First-principles data

Compound & Symmetry & Functional & Result & measured \\
\hline
TaMoFe$_4$GaGe & #123 & r2SCAN meta-GGA & formation energy -0.04 eV/atom & - \\
Zr2WB2 & P4/mbm & r2SCAN meta-GGA & net magnetic moment 0.00 μB/atom & - \\
Li$_2$BeCl$_4$ & #70 & r2SCAN meta-GGA & shear modulus 4 GPa; Young's modulus 11 GPa & - \\
NiAl$_2$TiO$_6$ & #146 & r2SCAN meta-GGA & bulk modulus 233 GPa & - \\
ZnHfRuO$_6$ & #182 & r2SCAN meta-GGA & net magnetic moment 0.22 μB/atom & - \\
Fe$_3$Co$_3$N$_2$ & #150 & r2SCAN meta-GGA & formation energy 0.07 eV/atom & - \\
BaLaGaTcO$_6$ & #146 & HSE06 hybrid DFT & net magnetic moment 0.15 μB/atom & - \\
botallackite (Cu$_2$(OH)$_3$Cl) & - & r2SCAN+rVV10 & density 3.69 g/cm³; energy above competing phases 6 meV/atom; cohesive energy 3.74 eV/atom & density 3.598 g/cm³ (botallackite, from X-ray cell) \\